Calculated properties

crystal & symmetry & method & result \\
\hline
K$_{6}$Na$_{14}$ZnTl$_{18}$ & Pm$\bar{3}$ & r2SCAN & average Bader charge of K 0.71 e; average Bader charge of Na 0.76 e; average Bader charge of Zn 0.06 e; average Bader charge of Tl -0.83 e \\
YPd$_{6}$Au$_{2}$ & P4$_{2}$/mnm & r2SCAN & imaginary part of the dielectric constant due to interband transitions at 3 eV 14; imaginary part of the dielectric constant due to interband transitions at 5 eV 6.1 \\
CsCoCl$_{3}$·2H$_{2}$O & Pcca & r2SCAN+U & elastic shear modulus 9.6 GPa; elastic modulus (E) 24.9 GPa; Poisson's ratio 0.30; ρ$_{calc}$ 3.04 g cm⁻³; modulus of hydrostatic compression 19.6 GPa; universal anisotropic index 1.2 \\
Li2Ba3Si2 & Pbcm & r2SCAN & m$_{h}$* along c 0.54 m₀; effective mass of holes in the b direction 1.2 m₀; a-axis hole effective mass 2.8 m₀ \\